Calculated properties

r²SCAN+rVV10//rev-vdW-DF2 run on the reaction HfCpCl* → Hf(Cp)* + Cl* on Si-terminated HfSi(210) (axes b < c < a) (remark: this method puts whole depositions too far uphill) finished: reaction energy (each species adsorbed separately) = 1.08 eV